Computed values

The (10-10) surface of La3Pt2NiIn3 (space group P-62m) (19.7 Å film) was studied in OFR2, where its density of states within about 0.2 eV of the Fermi level equals 0.823 states/eV per atom.
Within vdW-DF3-opt2, the (110) facet of SbAs2Se6 (space group No. 15) (d_slab = 15.8 Å) (remark: doubtful) is found to have a density of states within about 0.2 eV of the Fermi level of 0.241 states/eV per atom.
Within HISS, the (11-20) facet of La2Ni2GeSi (space group No. 187) (d_slab = 8.1 Å) is found to have a density of states within about 0.2 eV of the Fermi level of 0.701 states/eV per atom.
Within MS1, the (110) facet of MgSc2Fe (space group No. 123) (d_slab = 8.8 Å) is found to have a density of states within about 0.2 eV of the Fermi level of 1.063 states/eV per atom.
The (110) facet of Sc2PdAg (space group No. 123) (d_slab = 9.4 Å) was studied in DFT (r2SCAN), where its density of states within about 0.2 eV of the Fermi level equals 0.822 states/eV per atom.
The (001) facet of Y6AuAg5 (space group No. 10) (d_slab = 15.2 Å) was studied in hybrid DFT (HSE06), where its density of states within about 0.2 eV of the Fermi level equals 0.639 states/eV per atom.
Within DFT (PBEsol), the (001) facet of Hf2NiGe2 (space group No. 12) (d_slab = 8.5 Å) is found to have a density of states within about 0.2 eV of the Fermi level of 0.975 states/eV per atom.
A (100) film of Ta3Mo (~9 Å thick ({110} of the parent cubic lattice), outermost Mo replaced by Cr) was studied in DFT (r2SCAN), where its density of states within about 0.2 eV of the Fermi level equals 1.008 states/eV per atom.
The (10-10) facet of Sr2Cu3Al6 (space group No. 189) (d_slab = 20.1 Å) was studied in DFT (r2SCAN) (remark: doubtful), where its density of states within about 0.2 eV of the Fermi level equals 0.320 states/eV per atom.
MgLa2N2 (space group No. 139) was studied in MS0, where its density of states within about 0.2 eV of the Fermi level equals 0.342 states/eV per atom.
The (110) surface of MnCo3Ga4 (space group P4/mmm) (3.9 Å film) was studied in PBEsol+SOC, where its density of states within about 0.2 eV of the Fermi level equals 1.380 states/eV per atom, its largest spin moment on one atom equals 3.429 μB and its largest orbital moment on one atom, in size equals 0.124 μB.
The (110) facet of Ta3Mo2Fe (space group No. 123) (d_slab = 8.9 Å) was studied in DFT (LDA), where its density of states within about 0.2 eV of the Fermi level equals 0.886 states/eV per atom, its spin polarisation near the Fermi level equals 1.57 % and its largest spin moment on one atom equals 1.160 μB.
Within r²SCAN+SOC, the (110) facet of TiPdZn2 (space group No. 216) (d_slab = 8.6 Å) is found to have a density of states within about 0.2 eV of the Fermi level of 0.546 states/eV per atom.
Within DFT (LDA), the (001) facet of Mo2As3 (space group No. 11) (d_slab = 8.6 Å) is found to have a density of states within about 0.2 eV of the Fermi level of 0.759 states/eV per atom.
Within hybrid DFT (HSE06), a (001) film of PtPd8Sn2 (about 12 Å thick (on the ordered crystal's own axes), with Au for the outermost Pd) (remark: doubtful) is found to have a density of states within about 0.2 eV of the Fermi level of 0.434 states/eV per atom.
Within DFT (r2SCAN), SiSn (space group No. 53) is found to have a density of states within about 0.2 eV of the Fermi level of 0.076 states/eV per atom.
Within DFT (r2SCAN), the (110) facet of TaNb2Al9 (space group No. 12) (d_slab = 10.5 Å) is found to have a density of states within about 0.2 eV of the Fermi level of 0.332 states/eV per atom.
TiTa6Nb2 (space group No. 164) was studied in optB88-vdW, where its density of states within about 0.2 eV of the Fermi level equals 1.413 states/eV per atom.
Within DFT (LDA), the (110) facet of ZrTiCoPd (space group No. 99) (d_slab = 4.2 Å) is found to have a density of states within about 0.2 eV of the Fermi level of 1.158 states/eV per atom.
Within hybrid DFT (HSE06), the (100) facet of MoCoP (space group No. 62) (d_slab = 11.5 Å) is found to have a density of states within about 0.2 eV of the Fermi level of 0.439 states/eV per atom.
The (100) facet of Ta4Ru (space group No. 87) (d_slab = 3.6 Å) was studied in r²SCAN+D3(BJ), where its density of states within about 0.2 eV of the Fermi level equals 0.940 states/eV per atom.
Within r²SCAN+SOC, the (0001) facet of Pt3Te2 (space group No. 155) (d_slab = 10.6 Å) is found to have a density of states within about 0.2 eV of the Fermi level of 0.505 states/eV per atom.
Within DFT (LDA), the (11-20) facet of SrAuAg2 (space group No. 160) (d_slab = 7.0 Å) is found to have a density of states within about 0.2 eV of the Fermi level of 0.348 states/eV per atom.
The (110) facet of gadolinium chromate(V) (space group No. 141) (d_slab = 5.1 Å) was studied in DFT (PBEsol), where its density of states within about 0.2 eV of the Fermi level equals 0.561 states/eV per atom, its spin polarisation near the Fermi level equals 99.83 % and its largest spin moment on one atom equals 6.854 μB.
Within optB88-vdW, the (110) surface of Ru2GeSn (space group P4/mmm) (4.4 Å film) is found to have a density of states within about 0.2 eV of the Fermi level of 1.549 states/eV per atom.
Within optB88-vdW, the (110) facet of Zr4CN (space group No. 109) (d_slab = 8.1 Å) is found to have a density of states within about 0.2 eV of the Fermi level of 0.887 states/eV per atom.
Ca2Sc2Sb2P (space group No. 139) was studied in DFT (r2SCAN), where its density of states within about 0.2 eV of the Fermi level equals 0.626 states/eV per atom.
Within DFT (PBEsol), Zr3Ta2AlC2 (space group P3m1) is found to have a density of states within about 0.2 eV of the Fermi level of 0.646 states/eV per atom.
Within DFT (LDA), the (100) facet of HfTiCu3 (space group No. 129) (d_slab = 9.5 Å) is found to have a density of states within about 0.2 eV of the Fermi level of 0.734 states/eV per atom.
The (101) facet of FeBi2 (space group No. 140) (d_slab = 6.5 Å) was studied in hybrid DFT (HSE06), where its density of states within about 0.2 eV of the Fermi level equals 0.330 states/eV per atom and its spin polarisation near the Fermi level equals -14.13 %.
Within TM, a (001) film of Hf2CoNi6 (thickness ≈ 12 Å, indices referred to the ordered cell, Pd substituted for the outermost Ni) is found to have a density of states within about 0.2 eV of the Fermi level of 0.876 states/eV per atom, a spin polarisation near the Fermi level of -22.06 % and a largest spin moment on one atom of 1.021 μB.
The (100) facet of Mn2Ga5 (space group No. 127) (d_slab = 4.3 Å) was studied in r²SCAN+rVV10, where its density of states within about 0.2 eV of the Fermi level equals 0.510 states/eV per atom and its largest spin moment on one atom equals 3.837 μB.